Si(111) surface with each topmost Si atom bonded to one H atom, etch step (*Si)GeH2(OH) → *SiH + GeH(OH)(g) (GeH(OH) leaving), 1.15 nm² surface cell | HSE06-D3(BJ)//r²SCAN+rVV10 (remark: its k-points omit Γ, so the gap may be too wide) | lowest unoccupied level of the slab (after the step, with any gaseous product gone, relative to vacuum): -3.42 eV